Al₄CoRh₃ [P4/mmm, #123]; MACE-MPA-0 (machine-learned potential); volume: 13.1 Å³/atom
Fe6AlSi5 [Immm], (001) surface, 5.8 Å film; MS-PBEl; density of states within about 0.2 eV of the Fermi level: 0.519 states/eV per atom; spin polarisation near the Fermi level: 3.63 %; largest spin moment on one atom: 1.588 μB
Cu₃In₂O₆Sc [C2/m, #12]; DFT-PBEsol; calculated band gap: 1.11 eV
Pd4Cu5 [I4/mmm]; EAM (force field); elastic constant C44: 64.07 GPa; Poisson's ratio (Hill average): 0.384; longitudinal speed of sound in a polycrystal: 4.339 km/s; transverse speed of sound in a polycrystal: 1.880 km/s; elastic Debye temperature: 266.8 K
CaPS₃ [R3̄, #148], freestanding sheet, 4 monolayers; r²SCAN+D4; ionization energy: 7.07 eV
NiRuW₂ [I4/mmm, #139]; DFT-PBEsol; volume: 13.7 Å³/atom
FeCo3Pd3 [Imm2], (010) surface, 8.9 Å film; DFT-PBEsol; density of states within about 0.2 eV of the Fermi level: 1.122 states/eV per atom; spin polarisation near the Fermi level: -68.84 %; largest spin moment on one atom: 2.997 μB
(110)-oriented CuHfS₃Tl surface [Cmcm, #63], 10.6 Å thick layer; vdW-DF3-opt2 (remark: doubtful: it includes the strain energy of another functional's geometry); surface energy: 0.69 J/m2
(001)-oriented Pt₂Ta surface [Pnma, #62], 12.8 Å thick layer; mBEEF; density of states within about 0.2 eV of the Fermi level: 0.476 states/eV per atom
Ba2CoReO6 [Fm-3m], Tc substituting for Re, 1 in 4; BEEF-vdW (remark: not the ground state); net spin moment of the cell: 8.001 μB; largest spin moment on one atom: 2.461 μB
BeGeHgSe₄ [I4̄, #82], neutral Ge-on-Be antisite defect, supercell size: 35 atoms; HISS; calculated gap between filled and empty levels: 1.159 eV
As₂AuGe [I4̄2d, #122], neutral Ge-site vacancy, supercell size: 32 atoms; HISS; density of states within about 0.4 eV of the Fermi level: 0.402 states/eV per atom
Bi₂Ga₂Sb₂Te₉, substitutional Sn on the Sb site in a sheet, 1 in every 4 substituted; PET-MAD-S 1.6 (machine-learned potential); substitution energy: -0.15 eV
MoO₆W [Pm, #6]; HSEsol (remark: doubtful); hole mass (harmonic mean over directions): 1.609 m_e
ScTaAl4 [F-43m], neutral Sc-on-Al antisite, 24-atom cell, from the pure elements; DFT (LDA) (remark: doubtful: it includes the strain energy of another functional's geometry); defect formation energy: 1.09 eV
In₃La₄Mg [R3̄m, #166]; DFT (r2SCAN); lattice constant a: 5.607 Å; lattice constant c: 27.52 Å; density: 6.147 g/cm³; mean distance to the nearest neighbour: 3.384 Å; mean distance from La to its 8 nearest neighbours: 3.439 Å